DFT results

At the r²SCAN level, Cl6 In1 K1 Rb2 in R-3 (on the lattice of Cs2KInCl6) (remark: without LO-TO splitting) shows a top optical phonon of 273 cm⁻¹.

According to HSE06+D3, TiS$_2$Br$_2$ in C2/m, No. 12 has a volume of 24.6 Å³ per atom.